Compound & Symmetry & Case & Functional & Calculated bandgap energy [eV] \\
\hline
Mg3Be3Se4Te2 & P3m1, No. 156 & fixed Cd3Be3Se4Te2 cell & HSE06 & 2.07 \\
strontium peroxide & Immm, No. 71 & - & HSE06 & 4.20 \\